Simulation summary

formula; space group; system; method; remark; result
orthorhombic Rh5Hf; Cmmm, orthorhombic; (001)-plane biaxial strain: -1%; r²SCAN; -; "unit-cell parameter a 3.830 Å; b 11.62 Å; c-axis length 3.908 Å; calculated density 13.23 g cm⁻³; average distance from each atom to its closest neighbor 2.695 Å; smallest first-neighbour distance of hafnium 2.733 Å"
triclinic CoCuCl3I; P1, triclinic; -; PET-OMat-S (machine-learned potential); -; volume 30.0 Å^3/atom
ZnAu5P; P4/mmm; -; PBEsol; without LO-TO splitting; maximum zone-center phonon frequency (no LO-TO splitting) 226 1/cm
orthorhombic AlYGeO5; Pbam, orthorhombic; -; r²SCAN; -; volume 10.6 Å^3/atom
orthorhombic NiCoSc6; Fmmm, orthorhombic; -; PET-OMat-S (machine-learned potential); -; volume 20.3 Å^3/atom
rhombohedral RhCs3F6; R-3, rhombohedral; -; TPSS; -; computed smallest direct gap 2.530 eV
rhombohedral ordered CdAl0.5In1.5S4; R-3m, rhombohedral; -; PBEsol; -; electron band mass 0.13 m_e
infinite-layer NiLaO2; -; +2.4% strain along the [001] axis, no transverse cell relaxation; PBEsol; -; total magnetic moment per atom 0.04 μB per atom
orthorhombic AlTiO3; Pnma, orthorhombic; +3% uniaxial strain parallel to [010]; SevenNet-0 (machine-learned potential); -; "ΔE vs. the undeformed cell 3.242 meV/atom; uniaxial stress (tension positive) 3.600 GPa"
orthorhombic CH4N2O; P2_12_12, orthorhombic; at p = 2 GPa; rVV10; -; electron band mass 1.78 m_e
tetragonal Ti4Ta3; I4/mmm, tetragonal; -; r²SCAN; doubtful: it relaxed to a cell whose proportions differ from the given one's by over 8%; "D(E) averaged from about 0.2 eV below to about 0.2 eV above EF 1.854 states/eV per atom; VRH shear modulus G 24.97 GPa; Young's modulus (Voigt–Reuss–Hill average) 70.73 GPa; elastic stiffness coefficient c11 149.5 GPa; elastic stiffness coefficient c12 132.0 GPa; elastic stiffness coefficient c13 134.5 GPa"
HfBr2I2; Cmmm; -; RPA@r²SCAN; -; heat of formation -1.39 eV per atom